SrY2O4 [Cmcm], (110) surface
functional: r2SCAN meta-GGA
surface energy: 1.23 J/m2

AlLa2Pd2 [C2/c], (11-1) slab
functional: r2SCAN meta-GGA
surface energy: 1.08 J/m2

CaLiP [Pnma], (100) slab
functional: r2SCAN+U
surface energy: 0.95 J/m2

Pd8AuTe2 [C2/m], (100) surface
functional: r2SCAN meta-GGA
surface energy: 0.65 J/m2

PdRhSn [Pnma], (100) slab
functional: r2SCAN meta-GGA
remark: perhaps lowered by a distortion
surface energy: 1.32 J/m2

CuPt-ordered GaInSb2 [R3m], (01-15) slab
functional: r2SCAN meta-GGA
surface energy: 0.59 J/m2

Al2F9In [P321], (0001) slab
functional: r2SCAN meta-GGA
surface energy: 1.09 J/m2

Mn3Rh13 [Im-3m], (111) surface
functional: r2SCAN meta-GGA
surface energy: 2.05 J/m2

Ge2LaNi5 [Immm], (012) slab, treated as non-magnetic
functional: r2SCAN meta-GGA
surface energy: 1.54 J/m2

AgGaSe4Zn2 [I-42m], (101) slab
functional: r2SCAN meta-GGA
surface energy: 0.45 J/m2

In3Sn10Bi3 [P-62m], (21-31) surface
functional: r2SCAN+rVV10
remark: perhaps lowered by a distortion
surface energy: 0.43 J/m2

scheelite-type CaO4W, (114) slab
functional: r2SCAN+rVV10
surface energy: 0.87 J/m2

SiTe [R3m], (01-12) slab
functional: r2SCAN+rVV10
surface energy: 0.40 J/m2

PSbSr2Zn [P-6m2], (11-21) slab
functional: r2SCAN+rVV10
surface energy: 0.34 J/m2

F2Sr2Te [I4/mmm], (001) slab
functional: r2SCAN meta-GGA
surface energy: 0.66 J/m2

CaGa2Sb2O7 [R32], (11-20) surface
functional: r2SCAN meta-GGA
surface energy: 0.64 J/m2

γ-Ca2O4Si, (121) slab
functional: r2SCAN meta-GGA
surface energy: 1.19 J/m2

Cu6CdFe2Sn3S12 [I-4], (106) surface
functional: r2SCAN meta-GGA
remark: may be polar
surface energy: 0.50 J/m2

Hf4GaC3 [P63/mmc], (10-12) surface
functional: r2SCAN meta-GGA
surface energy: 2.47 J/m2

KLaNbO6Ti [F-43m], (211) slab
functional: r2SCAN meta-GGA
surface energy: 1.27 J/m2

S4Zr3 [Cmmm], (010) slab
functional: r2SCAN meta-GGA
surface energy: 0.61 J/m2

Cd3MgS4 [Pmn21], (210) slab
functional: r2SCAN+rVV10
surface energy: 0.58 J/m2

Ag2CeSi2 [I4/mmm], (112) slab
functional: r2SCAN meta-GGA
surface energy: 1.19 J/m2

Co3Ge2Mn [Pmma], (101) slab
functional: r2SCAN meta-GGA
surface energy: 1.29 J/m2

Ba3O9Ru2Zr [P63/mmc], (20-21) slab
functional: r2SCAN meta-GGA
surface energy: 1.29 J/m2

Ca2IrO5 [Pnma], (001) surface
functional: r2SCAN meta-GGA
remark: perhaps lowered by a distortion
surface energy: 0.84 J/m2

Cu13Pd3 [P4/mmm], (114) slab
functional: r2SCAN meta-GGA
surface energy: 1.54 J/m2

AsSc4Te3 [Cmmm], (010) slab
functional: r2SCAN meta-GGA
surface energy: 0.47 J/m2

Ag5Te3 [I4/mcm], (312) slab
functional: r2SCAN+rVV10
surface energy: 0.35 J/m2

FeSi-type SbZr, (201) slab
functional: r2SCAN meta-GGA
surface energy: 1.20 J/m2

Ge3Ta5 [I4/mcm], (213) slab
functional: r2SCAN meta-GGA
surface energy: 2.03 J/m2

Nb2O13Se4 [Pc], (110) slab
functional: r2SCAN+rVV10
remark: may be polar
surface energy: 0.61 J/m2